compound, symmetry, method, remark, Sr₄Zn₃F₁₄–Ba₄Zn₃F₁₄ mixing energy (P6̄2m endmembers as reference) [meV/atom]
Ba2Sr2Zn3F14, P3, HSE06, doubtful: it includes the strain energy of another functional's geometry, 3.318